Simulation summary

## HoAgSe2 (space group P2_12_12_1)
r2SCAN meta-GGA results
remark: 4f levels left out
E_hull: 8 meV/atom
density: 7.28 g/cm³
measured: density 7.17 g/cm³ (orthorhombic, AgErSe2 type, X-ray)